Q: What does PBEsol give for a neutral Fe vacancy (site 4 of 4) in Fe13Co3 (P4/mmm) (32-atom cell)?
A: The mean outward shift of the defect site's first shell of neighbours is -0.051 Å and the largest shift of a host atom is 0.076 Å.

Task: estimate the r2SCAN result for the neutral point defect V_{Pb} in K2CdPbO4 (P2/m) (supercell size: 32 atoms).
Answer: mean outward shift of the defect site's first shell of neighbours 0.321 Å and largest shift of a host atom 0.412 Å

Q: What does PBEsol give for a neutral N vacancy (next to 3 Hf and 3 In) in Sc2InHf2N5 (C2/m) (30-atom cell)?
A: The mean outward shift of the defect site's first shell of neighbours is -0.001 Å and the largest shift of a host atom is 0.371 Å.

Q: What does r2SCAN give for the neutral point defect V_{Ga} in Zr2GaN (R3m) (supercell size: 28 atoms)?
A: The mean outward shift of the defect site's first shell of neighbours is 0.017 Å and the largest shift of a host atom is 0.112 Å.

Task: estimate the r2SCAN result for the neutral point defect V_{B} (4-fold site) in IrB3 (P6_3/mmc) (supercell size: 32 atoms).
Answer: mean outward shift of the defect site's first shell of neighbours -0.768 Å and largest shift of a host atom 0.768 Å

Task: estimate the r2SCAN result for a neutral Br-on-P antisite in Ca4PAsBr2 (P2/m) (32-atom cell).
Answer: mean outward shift of the defect site's first shell of neighbours 0.233 Å and largest shift of a host atom 0.238 Å

Task: estimate the r2SCAN result for the neutral point defect V_{W} in WSiC2 (R3m) (supercell size: 28 atoms).
Answer: mean outward shift of the defect site's first shell of neighbours 0.055 Å and largest shift of a host atom 0.142 Å

Q: What does r2SCAN give for the neutral point defect V_{Fr} in FrRb2Au3 (P4/mmm) (supercell size: 24 atoms)?
A: The mean outward shift of the defect site's first shell of neighbours is 0.178 Å and the largest shift of a host atom is 0.530 Å.

Q: What does r2SCAN give for a neutral Fe-on-Mn antisite in MnFe4Co3 (R-3m) (32-atom cell)?
A: The mean outward shift of the defect site's first shell of neighbours is -0.025 Å and the largest shift of a host atom is 0.038 Å.

Q: What does r²SCAN+D3(BJ) give for the neutral point defect V_{Se} (site 3 of 3) in TaPtSSe3 (P3m1) (supercell size: 24 atoms)?
A: The mean outward shift of the defect site's first shell of neighbours is -0.010 Å and the largest shift of a host atom is 0.060 Å.

Q: What does PBEsol give for the neutral point defect V_{Sn} (next to 1 Ge and 3 Sn) in Sn5SiGe6 (P1) (supercell size: 24 atoms)?
A: The mean outward shift of the defect site's first shell of neighbours is -0.407 Å and the largest shift of a host atom is 0.707 Å.

Q: What does PBEsol give for a neutral In-on-Au antisite (next to 5 In and 3 Sb) in Au4In4Bi3Sb (Cm) (36-atom cell)?
A: The mean outward shift of the defect site's first shell of neighbours is 0.119 Å and the largest shift of a host atom is 0.137 Å.

Task: estimate the r2SCAN result for the neutral point defect V_{In} (site 4 of 5) in ordered In0.625Ga0.375As (Pm) (supercell size: 32 atoms).
Answer: mean outward shift of the defect site's first shell of neighbours -0.158 Å and largest shift of a host atom 0.297 Å

Task: estimate the r2SCAN result for the neutral point defect V_{Si} in Ta5Ga2Si (Fmmm) (supercell size: 32 atoms).
Answer: mean outward shift of the defect site's first shell of neighbours 0.004 Å and largest shift of a host atom 0.100 Å

Task: estimate the r2SCAN result for a neutral Sb vacancy in SbVO4 (I41md) (24-atom cell).
Answer: mean outward shift of the defect site's first shell of neighbours 0.170 Å and largest shift of a host atom 0.386 Å

Q: What does r²SCAN+D3(BJ) give for the neutral point defect Se_{Pt} (next to 3 S and 3 Se) in TiPt2S3Se3 (Cm) (supercell size: 27 atoms)?
A: The mean outward shift of the defect site's first shell of neighbours is 0.098 Å and the largest shift of a host atom is 0.162 Å.